Simulation summary

formula; space group; case; functional; RPA relative energy of the zinc-blende phase [meV per atom]; absolute value of the energy difference with respect to the sphalerite-type structure in the random-phase approximation [meV per atom]
rock-salt MgSe; Fm-3m; type: zinc blende; the RPA on a second structure type (on r2SCAN's orbitals); 10; 10